First-principles data

compound; symmetry; case; functional; remark; result
CdTe2O5; No. 15; -; DFT (PBEsol); -; average nearest-neighbor distance at the 6-coordinate Cd site 2.292 Å
WNb3S4Se2Te2; P3m1; -; PET-OMat-S (machine-learned potential); doubtful: it includes the strain energy of another functional's geometry; E_f -0.71 eV/atom
Cs2MoBr5I; No. 107; -1.5% biaxial strain in the (001) plane; DFT (PBEsol); -; volume per atom 34.1 Å^3/atom
TaRuCu3Pt; Cc; -; DFT (PBEsol); -; volume per atom 13.3 Å^3/atom
C10H4N2S2; No. 14; +2% biaxial strain in the (010) plane; HSE06+D3(BJ); -; theoretical E_gap 2.74 eV
BaZn2Si2O7; No. 63; +1.5% shear strain between [100] and [001]; r2SCAN meta-GGA; -; "directional harmonic mean hole mass ⟨1/mh*⟩⁻¹ 2.607 m0; optical transition energy (median) 11.96 eV; E_strain 0.507 meV atom⁻¹; τ_shear 0.788 GPa"
Ag2AuSbTe4; No. 121; -; MACE-MPA-0 (machine-learned potential); without LO-TO splitting; highest phonon wavenumber at q = 0 (without LO–TO splitting) 136 cm-1
PtAs2O2; No. 166; -; rev-vdW-DF2; -; volume per atom 16.4 Å^3/atom